Simulation summary

Formula & Symmetry & System & Theory & Valence-band deformation potential [eV] \\
\hline
cubic Nb3Sb2Te5 & I-43m, No. 217 & temperature: 600, bands: hse06, carriers: holes, doping: 19 & strained cells' levels (r2SCAN, without spin-orbit coupling) & 2.7 \\
rhombohedral BiAsTe3 & R3m, No. 160 & temperature: 600, bands: hse06, carriers: holes, doping: 19 & strained cells' levels (r2SCAN, without spin-orbit coupling) & 3.5 \\
olivine-type Mg2GeSe4 & - & - & strained cells' levels (r2SCAN, without spin-orbit coupling) & 1.9 \\
tetragonal TaCuAg2Te4 & P-42m, No. 111 & temperature: 600, bands: hse06, carriers: holes, doping: 19 & strained cells' levels (r2SCAN, without spin-orbit coupling) & 1.2 \\